Q: What does DFT (LDA) give for AgCu4Ni2Pt (Pmm2, orthorhombic) (remark: doubtful: it includes the strain energy of another functional's geometry)?
A: The ΔH_mix relative to Ni3AgCu4 (Pmm2) and Pt3AgCu4 (Pmm2) is -20.23 meV per atom.